{"formula": "Nb2Mo2W2IrPt", "sg": "P1, No. 1", "case": "SL with (m, n) = (4, 4)", "xc": "DFT-LDA", "density of states within about 0.4 eV of the Fermi energy [states/eV per atom]": 0.980}
{"formula": "intermetallic Fe2PtPd", "sg": "Pmmm, No. 47", "xc": "rSCAN", "density of states within about 0.4 eV of the Fermi energy [states/eV per atom]": 0.599, "near-EF spin polarization [%]": -54.44, "maximum site-projected spin moment [μB]": 3.156}
{"formula": "rhombohedral Ni3Se2", "sg": "R32", "xc": "DFT (PBEsol)", "density of states within about 0.4 eV of the Fermi energy [states/eV per atom]": 0.476}
{"formula": "intermetallic NiPtFe2", "sg": "P4/mmm, No. 123", "case": "SL with (m, n) = (2, 2)", "xc": "DFT (PBE)", "remark": "doubtful", "density of states within about 0.4 eV of the Fermi energy [states/eV per atom]": 0.840, "near-EF spin polarization [%]": -51.83}
{"formula": "ordered PdSi0.5Ge0.5", "sg": "Pmc2_1, No. 26", "case": "SL with (m, n) = (1, 1)", "xc": "LAK", "density of states within about 0.4 eV of the Fermi energy [states/eV per atom]": 0.258}
{"formula": "PtCoSi2", "sg": "Pmc21", "xc": "DFT (r2SCAN)", "density of states within about 0.4 eV of the Fermi energy [states/eV per atom]": 0.222}
{"formula": "TaWCN", "sg": "P3m1, No. 156", "case": "SL with (m, n) = (4, 4)", "xc": "DFT-LDA", "density of states within about 0.4 eV of the Fermi energy [states/eV per atom]": 0.436}
{"formula": "intermetallic FeRuCo2Ni2", "sg": "Pm, No. 6", "case": "SL with (m, n) = (1, 1)", "xc": "DFT (PBEsol)", "density of states within about 0.4 eV of the Fermi energy [states/eV per atom]": 1.382, "near-EF spin polarization [%]": -27.18, "maximum site-projected spin moment [μB]": 2.299}
{"formula": "ordered Hf0.5Zr0.5WN2", "sg": "P-6m2, No. 187", "case": "SL with (m, n) = (1, 1)", "xc": "DFT (PBE)", "density of states within about 0.4 eV of the Fermi energy [states/eV per atom]": 0.185}
{"formula": "D0a NbNi3", "xc": "PW91", "density of states within about 0.4 eV of the Fermi energy [states/eV per atom]": 0.695}
{"formula": "palladium nickel germanide PdNiGe2", "sg": "Pmc2_1, No. 26", "xc": "DFT (PBEsol)", "density of states within about 0.4 eV of the Fermi energy [states/eV per atom]": 0.286}
{"formula": "ordered Sn0.75Ge0.25", "sg": "P-4m2, No. 115", "xc": "DFT (PBE)", "density of states within about 0.4 eV of the Fermi energy [states/eV per atom]": 0.102}